monoclinic Sc<sub>6</sub>C<sub>2</sub>NSe<sub>3</sub> in C2/m; r2SCAN; average Bader volume per Sc atom: 10.0 Å3; average Bader volume per C atom: 18.6 Å3; average Bader volume per N atom: 16.6 Å3; average Bader volume per Se atom: 25.9 Å3
tetragonal Co<sub>2</sub>PdGe<sub>2</sub> in P4/mbm; r2SCAN; ε<sub>2</sub>^inter(3 eV): 11; ε<sub>2</sub>^inter(5 eV): 11
orthorhombic Ba<sub>2</sub>Pd<sub>3</sub>Zn<sub>5</sub> in Ibam; r2SCAN; D(E<sub>F</sub>): 0.38 per eV per atom
orthorhombic Mn<sub>2</sub>CuGe<sub>2</sub> in Pmma; r2SCAN; elastic stiffness constant C<sub>11</sub>: 200 GPa; elastic stiffness constant C<sub>12</sub>: 54.0 GPa; elastic stiffness constant C<sub>13</sub>: 25.5 GPa; elastic stiffness constant C<sub>22</sub>: 201 GPa; elastic stiffness constant C<sub>23</sub>: 54.8 GPa; elastic stiffness constant C<sub>33</sub>: 201 GPa
orthorhombic Y<sub>3</sub>Pd<sub>2</sub>Ge<sub>3</sub> in Cmcm; r2SCAN; calculated band-gap energy: 0.00 eV
tetragonal Na<sub>5</sub>Er<sub>4</sub>Si<sub>4</sub>O<sub>16</sub>F in I-4; r2SCAN; basal-plane hole effective mass: 20 m₀; m<sub>h</sub>* along c: 4.3 m₀
monoclinic TiTaC in C2/m; r2SCAN; Ti 3d PDOS at E<sub>F</sub> (states/eV/Ti atom): 0.68; Ta 5d PDOS at E<sub>F</sub> (states/eV/Ta atom): 0.57; C 2p PDOS at E<sub>F</sub> (states/eV/C atom): 0.083
rhombohedral Na<sub>2</sub>CeBr<sub>6</sub> in R-3; r2SCAN+rVV10; bulk/shear modulus ratio: 1.91; speed of longitudinal sound waves: 2.39 km/s; transverse speed of sound: 1.33 km/s; average acoustic velocity: 1.48 km/s; θ<sub>D</sub>: 139 K; minimum phonon thermal conductivity: 0.28 W/m-K
Y3O2N in Pnma; r2SCAN; unscreened Drude plasma frequency ħω_p: 5.86 eV; smallest eigenvalue of the unscreened plasma frequency tensor: 5.48 eV; lowest plasmon frequency: 3.06 eV; width of the transparency window above the plasmon: 0.71 eV; LSPR quality factor −ε′/ε″ (λ = 633 nm): 6.1; total solar absorptance of an opaque surface: 16 %
Sc3NbN4 in Cmmm; r2SCAN; R(450 nm): 18 %; R(550 nm): 14 %; R(633 nm): 53 %; R(650 nm): 58 %
rhombohedral LaNiCu<sub>2</sub>Al<sub>4</sub> in R-3m; r2SCAN; D(E<sub>F</sub>): 0.36 per eV per atom
tetragonal Ca<sub>2</sub>Ni<sub>3</sub>RuAs<sub>4</sub> in P-4m2; r2SCAN; electron occupation of the 4p subshell per arsenic atom: 3.9; arsenic 4p band centre (filled states only, Fermi level at zero): -4.32 eV